Computed values

## S$_4$SnV (P-3m1)
LDA results
density of states within about 0.2 eV of the Fermi level: 0.333 states/eV per atom
spin polarisation near the Fermi level: 64.48 %
largest spin moment on one atom: 0.889 μB
magnetocrystalline anisotropy (positive for an easy axis): -0.004 meV/atom
magnetocrystalline anisotropy per volume (positive for an easy axis): -0.038 MJ/m³
orbital moment of the most magnetic element: -0.010 μB

## Mo$_3$S$_6$Se$_2$W (Imm2), [001]–[100] shear strain: +5.4%
r2SCAN+D3(BJ) results
mean electron mass: 0.62 m_e

## Ba$_2$GeO$_6$Ta (P4/mmm), fixed Ba$_2$TaSnO$_6$ cell
HSE06 results
density of states within about 0.2 eV of the Fermi level: 0.070 states/eV per atom
shear modulus (Hill average): 72.95 GPa
Young's modulus (Hill average): 169.6 GPa
elastic constant C11: 219.3 GPa
elastic constant C12: 62.15 GPa
elastic constant C13: 40.50 GPa

## Ba$_4$Ca$_2$GeSnTe$_8$ (C2/m), [001]–[010] shear strain: +1.5%
PBEsol results
computed smallest direct gap: 1.484 eV

## CoHf$_6$Se$_2$ (P-62m)
MACE-MPA-0 (machine-learned potential) results
elastic constant C44: 76.71 GPa
Poisson's ratio (Hill average): 0.335
longitudinal speed of sound in a polycrystal: 4.067 km/s
transverse speed of sound in a polycrystal: 2.028 km/s
elastic Debye temperature: 254.3 K

## Cd$_5$HgS$_5$Se (Cm)
LDA results
remark: doubtful: it includes the strain energy of another functional's geometry
energy of formation: -0.6 eV/atom

## Hf3In5 (Pmmm)
LDA results
density of states within about 0.2 eV of the Fermi level: 0.500 states/eV per atom

## ordered CdSe$_{0.2}$Te$_{0.8}$ (I-4), [110]–[001] shear strain: +6.75%
PBEsol results
mean electron mass: 0.05 m_e